## N solute at the Σ9(114)[1-10] STGB in bcc Mo, most energetically favourable site, 1 impurity atom per 0.84 nm²
DFT (r2SCAN) results
shortest N-Mo distance from the solute: 2.16 Å
Bader charge of the N solute: -1.51 e
Voronoi volume of the N solute: 9.9 Å³